DFT-HSE06 gives the hydrogen interstitial in tungstia (space group No. 14) a shortest H–O separation, defect charge +1 of 0.97 Å and a shortest H–O separation, defect charge 0 of 0.98 Å.
DD-RSH-CAM predicts that interstitial H in rutile GeO2 (space group P42/mnm) has a shortest H–O separation, defect charge +1 of 0.96 Å.
DFT-HSE06 gives a hydrogen dopant on an oxygen site in t-zirconium(IV) oxide a shortest H–O separation, defect charge +3 of 0.98 Å, a magnitude of the H displacement from its lattice site for defect charge +3 of 1.99 Å, a shortest H–Zr separation, defect charge +1 of 2.07 Å, a magnitude of the H displacement from its lattice site for defect charge +1 of 0.16 Å, a shortest H–Zr separation, defect charge -1 of 1.96 Å and a magnitude of the H displacement from its lattice site for defect charge -1 of 1.21 Å.